{"compound": "monoclinic Ga2Ge2O7", "space_group": "C2/m", "method": "r²SCANh", "calculated minimum direct energy gap [eV]": 4.47, "calculated band gap including spin-orbit coupling [eV]": 4.35, "mass per unit volume [g cm⁻³]": 5.38, "decomposition energy (negative if stable) [meV/atom]": 83}
{"compound": "orthorhombic HfH2S", "space_group": "Pmmn", "method": "r2SCAN", "magnetic moment [μ_B/atom]": 0.00}
{"compound": "hexagonal Be3BN3", "space_group": "P6_3mc", "method": "r2SCAN", "ion-clamped dielectric constant (r²SCAN)": 4.41}
{"compound": "orthorhombic RbSrCl3", "space_group": "Pnma", "system": "(100) surface", "method": "r2SCAN", "surface energy γ [J m⁻²]": 0.29}
{"compound": "rhombohedral CaCoZr2O6", "space_group": "R-3", "method": "r2SCAN", "cell volume per atom [A^3/atom]": 12.6}
{"compound": "Cd2PI", "space_group": "I-42d", "system": "(110) surface", "method": "r2SCAN", "surface energy γ [J m⁻²]": 0.34}
{"compound": "hexagonal NaHf4AlSb2N2", "space_group": "P6_3/mmc", "method": "r²SCAN+rVV10", "shear modulus [GPa]": 49, "elastic modulus (E) [GPa]": 128}
{"compound": "tetragonal W3Sn", "space_group": "P4/nmm", "method": "r2SCAN", "cell volume per atom [A^3/atom]": 18.4}
{"compound": "chalcopyrite CuGaS2", "space_group": "I-42d", "method": "r²SCAN+rVV10", "shear modulus [GPa]": 39, "elastic modulus (E) [GPa]": 102}
{"compound": "monoclinic Li3La4ZnSbO4Te3", "space_group": "Cm", "method": "r2SCAN", "bulk modulus [GPa]": 58}
{"compound": "RbBi2", "space_group": "Fd-3m", "method": "r²SCAN+rVV10", "shear modulus [GPa]": 11, "elastic modulus (E) [GPa]": 31}
{"compound": "tetragonal Rb2MgSnSe2S2", "space_group": "P-42_1m", "method": "r²SCAN+rVV10", "calculated band-gap energy [eV]": 2.62}
{"compound": "monoclinic MgBeAl2Si2N6", "space_group": "Cm", "method": "r2SCAN", "calculated band-gap energy [eV]": 5.20}
{"compound": "orthorhombic W3Te3Se2S", "space_group": "Pnnm", "method": "HSE06", "calculated band-gap energy [eV]": 1.29}
{"compound": "orthorhombic Pd2Se", "space_group": "Pnma", "method": "r2SCAN", "bulk modulus [GPa]": 110}
{"compound": "MoGa2", "space_group": "Cmcm", "method": "HSE06", "calculated band-gap energy [eV]": 0.00}